[PBEsol+SOC] Fe2PbO4 spinel (remark: not the ground state): net magnetic moment = 1.27 μB per atom
[r2SCAN+D4] K2Na2MgZn3P4 [Fmm2]: static dielectric constant = 14.2
[HSE06] Au3AgBi2 [I4/mmm]: density of states within about 0.2 eV of the Fermi level = 0.335 states/eV per atom
[r2SCAN+D3(BJ)-ATM] CsRbGeBr4 [I4mm], (110) biaxial strain, ε = -1%: energy relative to the unstrained cell = 0.794 meV/atom, mean in-plane stress, positive in tension = -0.348 GPa